Calculations on Sn substituting for Si at the (111) coherent twin boundary in Si [Fd-3m] (net charge 0 e) with r²SCAN (VASP) yield a defect relaxation volume away from the fault, in the bulk-like region of 11.6 Å3. Calculations on monoclinic (P21/c) ZrO2 where La occupies 12.5% of the cation sites and F occupies 6.25% of the anion sites (no applied stress, one SQS realization with cell contents Zr28La4O60F4) with DFT-LDA (remark: not checked against measurements) yield a direction-averaged optical permittivity of 5.06. With r²SCAN-D4//ωB97X-D3(BJ), we obtain for the gas-phase dissociative electron attachment e⁻ + TiCl(NMe2)2 → TiCl(NMe2)⁻ + NMe2 (remark: not checked against measurements; a ground state's spin is unsure) a thermodynamic energy threshold E_thr at 0 K of 2.90 eV. With ωB97M-V//ωB97X-D3(BJ), we obtain for the gas-phase dissociation SnMe2⁻ → SnMe + CH3⁻ (remark: not checked against measurements) an energy of dissociation at 0 K of 3.02 eV. Calculations on Si-N bond breaking by H2O (HF-assisted, aqueous, Si3N4 cluster model Si(NH2)3-NH2) (3 additional explicit H₂O, etchant at 1 mol L⁻¹, associative reaction path) with ωB97M-V/SMD//B3LYP-D4 (remark: this method missed its lab check; ωB97M-V's Si-N barriers are far below those from measured etch rates) yield a gas-phase ΔEel part of the activation Gibbs energy at 25 °C of 160.0 kJ mol⁻¹, an implicit-solvent correction to the activation free energy at 25 °C of -89.7 kJ mol⁻¹, a ZPE contribution to ΔG‡ at 25 °C of -7.4 kJ mol⁻¹, a ΔH_therm contribution to ΔG‡(25 °C) of 1.7 kJ mol⁻¹ and an entropic contribution (−TΔS‡) to the Gibbs free energy of activation at 25 °C of -4.4 kJ mol⁻¹. Calculations on an O atom (bonded to 1 Ga and 2 Zn; 3.55 Å from the defect) at interstitial H (charge +1; as a hydroxyl; nearest metals Ga at 2.3 Å, Zn at 2.6 Å, In at 2.6 Å, Zn at 3.1 Å and Zn at 3.4 Å) in low-density amorphous structure of InGaZnO4 at 5.24 grams per cubic centimetre with HSE06 on r²SCAN geometries (remark: such values missed their lab check; a learned potential made the glass) yield an oxygen-17 quadrupolar coupling C_Q of 5.20 MHz. With r²SCAN, we obtain for B replacing Si complexed with C replacing N in beta-Si3N4 (defect charge +2, at the N position coordinated by 3 silicon atoms at 1.73 Å) (remark: such values missed their lab check) a Si 2p EB(defective) − EB(pristine) in the initial-state picture for an atom 2.8 Å from the defect centre of 1.90 eV, a N 1s binding energy shift from the defect-free crystal in the initial-state approximation, for one atom 3.2 Å from the defect centre (lower value of 2 site types at this distance) of 0.83 eV, a N 1s BE(defective) − BE(pristine), initial state only, single atom, higher-valued of 2 kinds of site at 3.2 Å from the defect centre of 1.69 eV, a Si 2p EB(defective) − EB(pristine) in the initial-state picture for an atom 3.3 Å from the defect centre of 0.91 eV, a Si 2p binding energy shift from the defect-free crystal in the initial-state approximation, for one atom 3.5 Å from the defect centre (lower value of 2 site types at this distance) of 0.74 eV and a Si 2p BE(defective) − BE(pristine), initial state only, single atom, higher-valued of 2 kinds of site at 3.5 Å from the defect centre of 1.28 eV. Calculations on Ir on Ni's site in amorphous Ni60Nb40 (mean over sites) with PBEsol on r²SCAN geometries (remark: not checked against measurements; a learned potential made the glass; only 2 sites gave a value) yield an E_sub with μ_Ir and μ_Ni set to the bulk elements of -0.30 eV. Calculations on α-cristobalite SiO2(101) with 4.9 OCH3 per nm² with HSE06 ΔSCF on r²SCAN+rVV10 geometries (remark: its lab check passed, but had no case like this) yield a Si 2p3/2 core-level binding energy of an interior atom about 5 Å below the surface (relative to vacuum, calibrated against one experimental peak) of 107.63 eV and an O 1s core-level binding energy of an interior atom about 5 Å below the surface (relative to vacuum, calibrated against one experimental peak) of 536.80 eV. With ωB97M-V/SMD//B3LYP-D4, we obtain for the first transition state in the aqueous cleavage of the Si-As bond of Si(OH)3-AsH2 (a cluster model of arsenic-doped silicon) by water (3 further explicit waters, in pure water, associative path; at this point: Si-O forms) a Si-As WBO (bond to leaving group) of 0.90, an intrinsic atomic orbital partial charge on the central silicon atom of 1.59 e, an IAO charge on the leaving As of -0.12 e and a Si-O WBO (bond being formed) of 0.20. Calculations on one impact of a neutral 5 eV Ar atom on (0001) plane of graphite (incidence angle 45° from the surface normal, impact parameters 1.42 and 0.43 Å to two top-layer C atoms, slab at 0 K, at peak force on the projectile) with r²SCAN molecular dynamics (remark: one trajectory, not a mean) yield a total force on the impinging particle of 5.1 eV/Å, a projectile distance to the closest carbon atom of 2.35 Å and a signed depth of the projectile from the uppermost host atom (positive downward) of -2.07 Å. Calculations on the etch step (*Ge)2(*SiH)GeH + F(g) → (*Ge)2(*SiH)Ge• + HF(g) (F• taking H) on H-terminated Si0.5Ge0.5(100)-(2×1) with one H per dimer atom (1.22 nm² surface cell) with HSE06-D3(BJ)//r²SCAN+rVV10 (remark: its k-points omit Γ, so the gap may be too wide; one random arrangement of the alloy) yield a calculated Eg of the thin slab before reaction, surface states included of 2.07 eV, a slab HOMO energy vs. vacuum before the reaction step of -5.25 eV, an E_LUMO − E_vac of the slab before reaction of -3.18 eV, a calculated electronic band gap of the thin slab model at the end of the step, including surface states, with any evolved gas removed of 1.23 eV, a vacuum-referenced energy of the slab's highest occupied state after reaction and desorption of any volatile product of -5.14 eV and a position of the slab's lowest empty electronic level after the step and loss of any gaseous product (vacuum level set to zero) of -3.91 eV. Calculations on gaseous WOCl2 (name: dichlorooxotungsten) with r²SCAN-D4//ωB97X-D3(BJ) (remark: not checked against measurements) yield a VDE (anion) of 1.90 eV. With r²SCAN-D4//ωB97X-D3(BJ), we obtain for the gas-phase dissociative ionization e⁻ + SnCl2(NEtMe) → SnCl2 + NEtMe⁺ (rearranged) + 2 e⁻ (remark: not checked against measurements) a thermodynamic energy threshold E_thr at 0 K of 6.45 eV. Calculations on the reaction Ti(NMe2)4 → C8H23N4Ti* + H* (by C-H scission; Ti(NMe2)4 = tetrakis(dimethylamido)titanium) at a full inhibitor layer of butanethiol (bound by BuSH → C4H9S* + ½ H2; 5.7 per nm²), less one molecule per cell, on bare Ru(0001) slab (at a gas pressure of 10 Pa, in a 1.57 nm² simulation cell) with transition-state theory on r²SCAN+rVV10 (remark: not checked against measurements; a product has no bond to the surface, and might desorb; an unconfirmed saddle; with estimated vibrations) yield a common logarithm of the rate coefficient for the reverse process (per second) at 250 °C of 1.3. With RPBE on rescaled r²SCAN geometries, we obtain for an isolated 0.82 nm thick (111) slab of cobalt silicide CoSi2 [Fm-3m] (8 atomic planes, both surfaces truncated at the Si plane 1.53 Å above the next Si plane, current in the [1-21] direction at 300 K) (remark: not checked against measurements) a ballistic-limit G/W (chemical potential shift Δμ = -0.2 eV) of 8.29 G₀/nm, a ballistic-limit G/W (chemical potential shift Δμ = -0.1 eV) of 7.47 G₀/nm, a ballistic-limit G/W (chemical potential shift Δμ = +0.1 eV) of 6.69 G₀/nm and a ballistic-limit G/W (chemical potential shift Δμ = +0.2 eV) of 7.09 G₀/nm. With r²SCAN+rVV10, we obtain for a periodic stack of TiO2 and SiO2 (101) layers sharing one rutile lattice (bilayer period of 2 + 1 cation planes, zero-stress P21/c phase, directions indexed as in ideal rutile) (remark: not checked against measurements) a cell parameter a of 4.415 Å, a lattice constant b of 4.439 Å, a c of 2.886 Å, a unit-cell volume per formula unit (V/Z) of 28.28 Å3 and a largest departure of a unit-cell angle from 90° of 0.5 deg. Calculations on antipolar orthorhombic Pbca HfO2 (0% biaxial strain relative to the polar phase's (001) plane, lowest-energy orientation for this phase) with DFT-LDA (remark: not checked against measurements) yield an energy relative to the polar o-phase (Pca2_1) film of -17.9 meV per formula unit. With rev-vdW-DF2, we obtain for gaseous Ni(C5H5)2 (from the crystal with space group P21/c, 2 formula units per primitive cell, an ordered model of a disordered crystal) an electric dipole moment of 0.00 D, a lowest harmonic wavenumber of 14 cm⁻¹ and an average Ni-C bond distance of 2.174 Å. Calculations on an O2_i molecule in a-In-Ga-Zn-O at an In:Ga:Zn atomic ratio of 5:1:3 (at a site beside a void where it rests at charge 0 as a triplet O2 molecule, with O bonded to Zn at 2.47 Å, In at 2.64 Å, and O bonded to Zn at 2.40 Å) with HSE06 (relaxed in HSE06) (remark: a learned potential made the glass; not checked against measurements, and a related check on crystals missed; one site in one model; includes a lasting rearrangement of the glass) yield a charge-state transition level (0/-) under the CBM of 1.01 eV and a charge-state transition level (-/2-) under the CBM of 0.40 eV. Calculations on F2 adsorbed on bare RuAl(110) (coverage 1.00 per nm², reacted: split into 2 × F (on Al and Ru), 1 F-F bond opened) with RPBE yield a shortest bond from adsorbate F to surface Al of 1.77 Å. With rev-vdW-DF2//r²SCAN+rVV10, we obtain for the reaction O-H* + Ru(EtCp)2 → O-Ru(EtCp)* + EtCpH (Ru(EtCp)2 = bis(ethylcyclopentadienyl)ruthenium) on amorphous TiO2 with 4.1 OH/nm² (1.46 nm² supercell) (remark: r2SCAN+rVV10 missed its lab check on barriers; one patch of a glass that a learned potential made) a ΔE‡ (from the adsorbed state) of 1.55 eV and an ETS relative to the separated reactants of 0.45 eV. With r²SCAN+rVV10, we obtain for La,Mo-codoped polar orthorhombic HfO2 (Pca2₁) with 6.25% La and 3.12% Mo on the cation sites (zero pressure, single Hf29La2MoO64 SQS realization, uniform (no nucleation or domain walls) switching through the tetragonal phase) a mean anion displacement relative to the cations of 0.558 Å and an anion effective charge Z_eff averaged over its displacement of -1.95 e. With transition-state theory on rev-vdW-DF2//r²SCAN+rVV10 (no better than guessing on published processes), we obtain for the initial uptake of HfCl4 after the inhibitor 1,2,4-triazole (100 Pa; a full layer wherever it stays) on bare W(110) versus amorphous SiO2 with 4.1 OH per nm² (precursor at 10 Pa) (remark: this method missed its lab check on sticking probabilities; first steps on ideal surfaces, not a film's selectivity; one patch of a glass that a learned potential made; the limits are for a further step that takes 1 s or no time; the slab has a lower form; this approach missed its lab check on selectivity; uptake on W(110) may be too high) a lower bound on the base-10 logarithm of the uptake rate on W(110) relative to SiO2 at 350 °C of -2.1 and an orders of magnitude by which uptake on W(110) is faster than on SiO2 at 350 °C, upper limit of 1.0.